- BaIr2In9 (space group P6/mmm, No. 191), Zn_In (10-fold site), sublattice concentration 1/18: r2SCAN lattice constant a 8.909 Å, lattice constant c 4.273 Å, mean distance from the doped site to its 10 nearest neighbours 3.037 Å, change in volume per atom -1.240 %
- Ba2GeBi2 (space group C2/m), Sr substituting for Ba (10-fold site), 1 in 12: r2SCAN lattice constant a 13.03 Å, lattice constant b 4.610 Å, lattice constant c 13.37 Å, mean distance from the doped site to its 10 nearest neighbours 3.741 Å, change in volume per atom -0.737 %
- TaNb2VN4 (space group P-6m2, No. 187), W_V, sublattice concentration 1/4: r2SCAN lattice constant a 2.909 Å, lattice constant c 11.33 Å, mean distance from the doped site to its 6 nearest neighbours 2.134 Å, change in volume per atom 0.806 %
- NaAcPb2S4 (space group I4/mmm, No. 139), Hg_Na, sublattice concentration 1/4: r2SCAN lattice constant a 5.981 Å, lattice constant c 12.08 Å, mean distance from the doped site to its 6 nearest neighbours 3.085 Å, change in volume per atom 0.635 %
- Co5B2Si (space group Fmmm, No. 69), Ir_Co (3-fold site), sublattice concentration 1/20: r2SCAN lattice constant a 7.810 Å, lattice constant b 7.851 Å, lattice constant c 9.823 Å, mean distance from the doped site to its 3 nearest neighbours 2.190 Å, change in volume per atom 1.825 %
- TiHfCN (space group Pmm2): r2SCAN lattice constant a 3.154 Å, lattice constant b 4.432 Å, lattice constant c 6.326 Å
- Ni3Au4 (space group I4/mmm, No. 139), Ga_Au (13-fold site), sublattice concentration 1/20: r2SCAN lattice constant a 2.881 Å, lattice constant c 24.38 Å, mean distance from the doped site to its 13 nearest neighbours 2.792 Å, change in volume per atom -0.704 %
- CaLaAgSi3 (space group Fmmm, No. 69): r2SCAN lattice constant a 8.335 Å, lattice constant b 8.776 Å, lattice constant c 14.49 Å
- Ge2Sb4S3Te5 (space group Cm, No. 8), Se_S (site 1 of 3), sublattice concentration 1/9: r2SCAN+rVV10 lattice constant a 7.135 Å, lattice constant b 4.121 Å, lattice constant c 26.92 Å, mean distance from the doped site to its 6 nearest neighbours 2.979 Å, change in volume per atom 0.582 %
- ordered In0.5Al0.5Sb (space group R3m, No. 160): r2SCAN lattice constant a 4.500 Å, lattice constant c 22.07 Å
- La3Pt9ZnB2 (space group P-3m1), P substituting for B, 1 in 4: r2SCAN lattice constant a 5.758 Å, lattice constant c 9.737 Å, mean distance from the doped site to its 6 nearest neighbours 2.434 Å, change in volume per atom 2.760 %
- Co2PtNi2Al5 (space group P4/mmm, No. 123): r2SCAN lattice constant a 2.816 Å, lattice constant c 15.24 Å, density 7.768 g/cm³, mean distance to the nearest neighbour 2.485 Å, shortest distance between two atoms 2.457 Å